compound, system, functional, remark, result
uncovered (110) face of tantalum, "surface Ta atom (bonded to 14 Ta, and to N of the adsorbate; 2.2 Å below the adsorbate-free surface's top heavy atom) beside reacted NF3 (split into N (on Ta) and 3 × F (on Ta)), coverage 0.81 per nm²", RPBE ΔSCF on r2SCAN+rVV10 geometries, "its lab check passed, but had no case like this; other products may be lower", "core-level Ta 4f7/2 binding energy (from the Fermi level, calibrated to one measured line) 22.01 eV; core-level Ta 4f7/2 binding-energy shift (relative to the substrate's own line) 0.44 eV"
TiN(111) with a complete NH monolayer at the would-be N positions, "Ta atom (in C8H24N4Ta; bonded to 4 N, and to N of the surface) of the adsorbed product of the step N-H* + Ta(NMe2)5 → N-Ta(NMe2)4* + HNMe2, coverage 1.08 per nm²", RPBE ΔSCF on r2SCAN+rVV10 geometries, "its lab check passed, but had no case like this; an idealized termination; its calibration, in a metal, may not carry over; the product may have lower forms; less sure for a transition metal in a compound", "core-level Ta 4f7/2 binding energy (from the Fermi level, calibrated to one measured line) 24.60 eV"
"bare cubic TaN(100), distorted", "surface Ta atom (bonded to 5 N, and to Cl of the adsorbate; 0.7 Å below the adsorbate-free surface's top heavy atom; one of 2 alike) beside intact adsorbed MoOCl4, coverage 0.65 per nm²", RPBE ΔSCF on r2SCAN+rVV10 geometries, "its lab check passed, but had no case like this; the thin slab distorts; the surface is metastable, as it has a lower form; partly dissociated, with a bond stretched by over 18%; the slab is probably too thin, so it may be 0.4 eV off; its calibration, in a metal, may not carry over; at best metastable, as a reacted form is lower", "core-level Ta 4f7/2 binding energy (from the Fermi level, calibrated to one measured line) 23.94 eV"